Calculated properties

CeH₂Cl₆ [C2/c, #15]; DFT-HSE06; computed Eg (direct) 2.70 eV; computed band-gap energy (incl. SOC) 2.58 eV; computed minimum direct band gap with spin-orbit coupling 2.58 eV